{"compound": "Ag2HgGeTe4", "space_group": "I-42m", "method": "HSE06 hybrid DFT", "calculated energy band gap [eV]": 0.21}
{"compound": "Pt3In2", "space_group": "P63/mmc", "system": "Mg substituting for In (site 1 of 3), 1 in 16", "method": "r2SCAN+rVV10", "substitution energy E_sub [eV]": -0.24}
{"compound": "orthorhombic W6PCl17", "space_group": "Imm2", "system": "neutral interstitial Cl, simulation box of 24 atoms", "method": "r2SCAN+D3(BJ)", "net spin magnetization integrated over the cell [μB]": 1, "highest spin magnetic moment among all atomic sites [μB]": 0.778}
{"compound": "cubic MnFe2Al", "space_group": "F-43m", "system": "neutral Al-on-Mn antisite defect, simulation box of 32 atoms", "method": "r2SCAN meta-GGA", "mean outward relaxation of the nearest neighbours around the defect [Å]": -0.001, "largest atomic shift in the host crystal [Å]": 0.033}
{"compound": "triclinic AgAuAl2STe3", "space_group": "P1", "method": "DFT (PBEsol)", "harmonic average of the effective mass of holes over crystal directions [m0]": 0.199}
{"compound": "monoclinic VPtS2Se2", "space_group": "C2/m", "system": "two-dimensional structure, thickness of 2 layers", "method": "r2SCAN meta-GGA", "density of electronic states g(E) within roughly 0.2 eV on either side of the Fermi level [states/eV per atom]": 0.282, "spin polarization ratio near the Fermi energy [%]": 51.24, "highest spin magnetic moment among all atomic sites [μB]": 1.234}
{"compound": "TaMo3Se8", "space_group": "Pm", "system": "sheet, 2 layers", "method": "DFT-LDA", "calculated energy band gap [eV]": 0.00}
{"compound": "Cd4Al6O12S", "space_group": "I-43m", "system": "neutral Cd-on-Al antisite, 46-atom cell, from the pure elements", "method": "DFT-LDA", "remark": "doubtful: it includes the strain energy of another functional's geometry", "ΔE_f [eV]": 8.18}
{"compound": "Sb2AsS2", "space_group": "C2/m", "system": "Zn substituting for Sb (3-fold site), 1 in 12", "method": "HSE06 hybrid DFT", "remark": "doubtful: it includes the strain energy of another functional's geometry", "substitution energy E_sub [eV]": 0.67}
{"compound": "monoclinic SnGeSeTe(010) surface", "space_group": "Cc", "system": "d_slab = 4.2 Å", "method": "MACE-MPA-0 (machine-learned potential)", "surface energy σ [J m-2]": 0.13}
{"compound": "monoclinic Ga2Al2NP3(010) surface", "space_group": "Cm", "system": "d_slab = 3.7 Å", "method": "DFT (PBEsol)", "valence band maximum below the vacuum level [eV]": 5.92}
{"compound": "orthorhombic nickel orthovanadate (Ni3V2O8)", "space_group": "Cmce", "system": "Ir-on-vanadium substitution, 1/4 substitution", "method": "r2SCAN meta-GGA", "substitution energy E_sub [eV]": 8.34}
{"compound": "tetragonal Cs2TeCl4Br2", "space_group": "I4/mmm", "method": "HSE06 hybrid DFT", "volume per atom [Å^3/atom]": 36.2}
{"compound": "Be12Ti", "space_group": "I4/mmm", "system": "Sc substituting for Ti, 1 in 4", "method": "DFT (PBEsol)", "substitution energy E_sub [eV]": 0.31}
{"compound": "orthorhombic Ta3Ir5", "space_group": "Cmmm", "system": "neutral missing Ir atom (site 1 of 3), Ir-rich limit, 32-atom supercell", "method": "vdW-DF-C09", "remark": "doubtful: it includes the strain energy of another functional's geometry", "ΔE_f [eV]": 3.00}
{"compound": "monoclinic Cr8Ni", "space_group": "C2/m", "method": "BEEF-vdW", "density of electronic states g(E) within roughly 0.4 eV on either side of the Fermi level [states/eV per atom]": 1.177}
{"compound": "Ir3Rh", "space_group": "C2/m", "system": "neutral Ir-on-Rh antisite, 32-atom cell, Ir-rich", "method": "HSE06 hybrid DFT", "remark": "doubtful: it includes the strain energy of another functional's geometry", "ΔE_f [eV]": -0.04}
{"compound": "monoclinic ordered Hf0.5Zr0.5S2", "space_group": "C2/c", "system": "two-dimensional structure, 1 ML", "method": "PET-OMAD-S+D3(BJ) (machine-learned potential)", "heat of formation [eV/atom]": -1.55}
{"compound": "trigonal Co7Cu3", "space_group": "P3m1", "method": "DFT (PBEsol)", "heat of formation [eV/atom]": 0.05}
{"compound": "trigonal LaSc3Al8", "space_group": "P3m1", "system": "Hf-on-Sc substitution (next to 12 Al, 1 La and 3 Sc), 1/9 substitution", "method": "r2SCAN+SOC", "density of electronic states g(E) within roughly 0.4 eV on either side of the Fermi level [states/eV per atom]": 0.520}
{"compound": "rhombohedral In3Te4", "space_group": "R-3m", "system": "Co-on-In substitution (site 1 of 2), 1/12 substitution", "method": "HISS", "density of electronic states g(E) within roughly 0.4 eV on either side of the Fermi level [states/eV per atom]": 0.249}
{"compound": "cubic Hf3Zn3N", "space_group": "Fd-3m", "system": "La-on-Hf substitution, 1/12 substitution", "method": "r2SCAN+SOC", "remark": "doubtful: it includes the strain energy of another functional's geometry", "substitution energy E_sub [eV]": 1.75}
{"compound": "trigonal Sc2Zn2O5(10-10) surface", "space_group": "P-3m1", "system": "d_slab = 11.0 Å", "method": "HISS", "calculated energy band gap [eV]": 4.44}
{"compound": "NbRh", "space_group": "P4/mmm", "system": "Pb substituting for Nb, 1 in 16", "method": "r2SCAN+rVV10", "density of electronic states g(E) within roughly 0.4 eV on either side of the Fermi level [states/eV per atom]": 0.769}
{"compound": "rhombohedral ScAsO3", "space_group": "R3m", "method": "WC", "electron effective mass [m0]": 1.07}
{"compound": "orthorhombic NbW4Mo(010) surface", "space_group": "Amm2", "system": "d_slab = 4.7 Å", "method": "HSE06 hybrid DFT", "remark": "doubtful: it includes the strain energy of another functional's geometry", "surface energy σ [J m-2]": 3.89}
{"compound": "hexagonal YPd3Al2", "space_group": "P63/mmc", "method": "r2SCAN meta-GGA", "density of electronic states g(E) within roughly 0.4 eV on either side of the Fermi level [states/eV per atom]": 0.393}
{"compound": "tetragonal Ir5Ge7", "space_group": "I4mm", "system": "Ru-on-Ir substitution (5-fold site), 1/15 substitution", "method": "HISS", "density of electronic states g(E) within roughly 0.4 eV on either side of the Fermi level [states/eV per atom]": 0.327}
{"compound": "CuBiO3", "space_group": "P21/c", "system": "(001) surface, 4.2 Å film", "method": "r2SCAN meta-GGA", "calculated E_g (direct) [eV]": 0.639}
{"compound": "tetragonal CaTi2Ir2", "space_group": "I4/mmm", "system": "neutral missing Ca atom, 25-atom supercell, referenced to the pure elements", "method": "r2SCAN meta-GGA", "ΔE_f [eV]": 3.47}
{"compound": "cubic Zr3Zn3N", "space_group": "Fd-3m", "system": "Li-on-Zn substitution (6-fold site), 1/12 substitution", "method": "r2SCAN meta-GGA", "cell parameter a [Å]": 12.10, "mean distance between the dopant and its 6 nearest neighbours [Å]": 2.576, "change in average atomic volume [%]": 0.387}
{"compound": "monoclinic Ba2Ta2O7(110) surface", "space_group": "C2/m", "system": "d_slab = 18.6 Å", "method": "MACE-MPA-0 (machine-learned potential)", "surface energy σ [J m-2]": 0.48}